Simulation summary

Compound, Space group, System, Theory, Elastic strain energy [meV/atom], Average in-plane stress (tensile positive) [GPa]
Co5Pd3, Pm, +1% biaxial strain in the (100) plane, MEAM (force field), 2.711, 3.395
D0a Cu3Al, -, under biaxial strain of -0.5% in the (010) plane, PET-OMat-S (machine-learned potential), 0.384, -0.961